First-principles data

Compound, Symmetry, Method, L* (CIELAB colour), "CIELAB a* (+ red, − green)", "CIELAB b* (+ yellow, − blue)", "CIE 1976 a,b chroma"
LaMnO3 (lanthanum manganite), R-3c, r2SCAN+U, 29, 32, -15, 35